1. GeSi5 (P2_1/m, monoclinic), (010) slab, 7.7 Å layer with hydrogen surface passivation: HISS computed energy band gap 2.1 eV
2. Au6Si (P4/mmm, tetragonal), Pt replacing Au (site 2 of 3), 1 in every 24 substituted: r2SCAN N(E) within ~0.4 eV of EF 0.330 states/eV per atom
3. AlPd2LaMg (P4/nmm, tetragonal), (100) slab, 6.4 Å thick film: PBEsol N(E) within ~0.2 eV of EF 0.681 states/eV per atom
4. GaNi2Si (P4/mmm, tetragonal): WC computed energy band gap 0.0 eV
5. Ga2Pt3Sr (P6/mmm, hexagonal): AM05 (remark: doubtful) N(E) within ~0.4 eV of EF 0.235 states/eV per atom
6. InRuBa2O6 (Fm-3m, cubic): PBEsol+SOC (remark: not the ground state) largest on-site spin moment 1.869 μB, largest orbital moment magnitude on any atom 0.040 μB
7. Ti2Mg2CaO7 (Imm2, orthorhombic), neutral Ti self-interstitial, supercell of 24 atoms: PBEsol (remark: doubtful: the moment doesn't fit the electron count, so bands are partly filled on this k-mesh) total spin moment ms of the cell 2.458 μB, largest on-site spin moment 0.591 μB
8. In7PAs4Sb2 (P1, triclinic), neutral P-on-As antisite (site 3 of 4), supercell of 28 atoms: PBEsol computed HOMO-LUMO energy gap ΔEHL 0.000 eV